PtAuAg2 (space group R-3m), +1.2% uniaxial strain along [0001]
functional: PET-MAD-S 1.6 (machine-learned potential)
E_strained − E_unstrained: 1.028 meV atom⁻¹
uniaxial stress σ (positive in tension): 1.671 GPa

σ-Ta2Al (space group P42/mnm), -1.2% biaxial strain in the (001) plane
functional: SevenNet-0 (machine-learned potential)
E_strained − E_unstrained: 3.727 meV atom⁻¹
⟨σ∥⟩ (tension positive): -2.945 GPa

antiperovskite Ba₃SnO, +1.2% (110) biaxial strain
functional: rSCAN
E_strained − E_unstrained: 2.084 meV atom⁻¹
⟨σ∥⟩ (tension positive): 0.971 GPa

tetragonal TiIr, -1.6% [001] uniaxial strain
functional: TPSS
remark: doubtful
E_strained − E_unstrained: 3.375 meV atom⁻¹